Calculated properties

Q: What does HSE give for a (10-1)-oriented surface of AlSiO3(OH) (P2_1/c) (O termination above H, from the bulk band edges)?
A: The ionization energy is 8.9 eV.

Q: What does r2SCAN+rVV10 give for a (1110)-oriented surface of magnesium mercury cadmium telluride MgHg2Cd2Te5 (I-4m2) (MgHg2Cd2Te5 termination above MgHg2Cd2Te5, from the bulk band edges)?
A: The ionization energy is 5.3 eV.

Q: What does HSE give for a Mg4MnTe4Se(110) slab (I-4) (half a layer of Mn termination above Te, from the bulk band edges)?
A: The ionization energy is 7.2 eV.

Q: What does r²SCAN give for a double perovskite NaLa2IrO6(010) slab (O termination above O and La, from the bulk band edges)?
A: The ionization energy is 4.8 eV.

Task: estimate the HSE result for an YBi(AsO4)2(110) slab (I-4m2) (2 O termination above BiAs, from the bulk band edges).
Answer: ionization energy 8.3 eV

Task: estimate the HSE result for a (33-1)-oriented surface of cadmium zinc telluride Cd2ZnTe3 (Cc) (Cd2ZnTe3 termination above Cd2ZnTe3, from the bulk band edges).
Answer: ionization energy 5.7 eV

Task: estimate the HSE result for a WTeO6(01-12) slab (R-3) (half a layer of O termination above 2 O and WTe, from the bulk band edges).
Answer: ionization energy 9.4 eV

Task: estimate the r2SCAN+rVV10 result for a tetrapotassium cadmium hexachloride(11-20) slab (R-3c) (2 K termination above 2 Cl, from the bulk band edges).
Answer: ionization energy 6.3 eV

Task: estimate the r2SCAN+rVV10 result for a (100)-oriented surface of barium mercury sulfide Ba2HgS3 (Pnma) (Ba termination above S, from the bulk band edges).
Answer: ionization energy 4.8 eV

Q: What does HSE give for an orthorhombic YFO(001) slab (Pnma) (2 O termination above O, from the bulk band edges)?
A: The ionization energy is 6.5 eV.

Q: What does HSE give for a (10-1)-oriented surface of lanthanum titanium fluoride LaTiF7 (P2_1/c) (La termination above 2 F, from the bulk band edges)?
A: The ionization energy is 10.7 eV.

Task: estimate the HSE result for the (01-2) surface of C7H7NO5U (P-1) (ending in H (out of O2H3) over O2H2 (out of O2H3) and C, from the bulk band edges).
Answer: ionization energy 7.3 eV

Task: estimate the r2SCAN+U result for a hexagonal perovskite barium nickel trioxide(11-20) slab (O termination above BaNiO, from the bulk band edges).
Answer: ionization energy 6.1 eV

Q: What does r2SCAN+U+rVV10 give for a chromium(IV) fluoride(110) slab (C2/c) (F termination above F, F, F, F and F, from the bulk band edges)?
A: The ionization energy is 9.4 eV.

Q: What does r²SCAN give for a (10-14)-oriented surface of magnesium palladium oxide MgPdO3 (R3c) (half a layer of O termination above O and Pd, from the bulk band edges)?
A: The ionization energy is 7.0 eV.

Task: estimate the HSE result for a (311)-oriented surface of yttrium zinc oxide Y2ZnO4 (C2/m) (2 Y termination above ZnO4, from the bulk band edges).
Answer: ionization energy 5.9 eV

Task: estimate the r2SCAN+U+rVV10 result for a CoC2O4·2H2O(20-1) slab (C2/c) (CoC2O4 termination above 2 H, from the bulk band edges).
Answer: ionization energy 6.1 eV

Task: estimate the r2SCAN+rVV10 result for a Ba2ZnSbP(10-1) slab (P2_1/m) (Sb termination above Ba, from the bulk band edges).
Answer: ionization energy 3.2 eV

Task: estimate the r2SCAN+U result for a (101)-oriented surface of silver vanadium fluoride Ag2VF6 (P4_2/mnm) (Ag termination above F, from the bulk band edges).
Answer: ionization energy 6.9 eV

Task: estimate the HSE result for a Ca6Sb3P(10-1) slab (P2_1/c) (Ca termination above Ca and Ca, from the bulk band edges).
Answer: ionization energy 3.8 eV

Task: estimate the HSE result for the (1-10) surface of C20H26O16Zn2 (P-1) (ending in HO (out of CH3O2) over H3O, from the bulk band edges).
Answer: ionization energy 6.2 eV

Task: estimate the r2SCAN+U result for the (010) surface of NaMn2H2Si3BO11 (P-1) (ending in O over 2 O, from the bulk band edges).
Answer: ionization energy 5.5 eV

Task: estimate the r2SCAN+rVV10 result for an aluminium antimonide(100) slab (half a layer of Al termination above Sb, from the bulk band edges).
Answer: ionization energy 5.1 eV
Experiment gives AlSb (F-43m) an ionisation energy of 5.2 eV.

Q: What does HSE give for a Tb2CuGe4O12(110) slab (P-1) (O termination above GeO, O and O, from the bulk band edges) (remark: 4f levels left out)?
A: The ionization energy is 8.1 eV.

Q: What does HSE give for a Ge5Si11(001) slab (P1) (Si termination above Ge, Si and Ge, from the bulk band edges)?
A: The ionization energy is 5.0 eV.

Q: What does r2SCAN+rVV10 give for the (001) surface of C16H6O8Zn2 (C2/c) (ending in 2 H over Zn, from the bulk band edges)?
A: The ionization energy is 6.9 eV.

Q: What does r2SCAN+rVV10 give for an InTeS(110) slab (P2_1/c) (Te termination above 2 S, from the bulk band edges)?
A: The ionization energy is 5.1 eV.

Task: estimate the HSE result for the (001) surface of BiAsS3 (Pnma) (ending in S over Bi, from the bulk band edges).
Answer: ionization energy 5.8 eV

Task: estimate the r²SCAN result for the (012) surface of BaAu2P4 (Fddd) (ending in Au over P, from the bulk band edges).
Answer: ionization energy 4.4 eV

Task: estimate the r²SCAN result for a (001)-oriented surface of barium calcium oxide BaCaO2 (Pnma) (O termination above Ca, from the bulk band edges).
Answer: ionization energy 5.2 eV

Q: What does HSE give for a BaMo(BO3)2(100) slab (P-1) (half a layer of O termination above B, O, half a layer of O and BaMo, from the bulk band edges)?
A: The ionization energy is 6.2 eV.

Task: estimate the HSE result for a CdInPSe(01-18) slab (R3m) (CdInPSe termination above CdInPSe, from the bulk band edges).
Answer: ionization energy 5.8 eV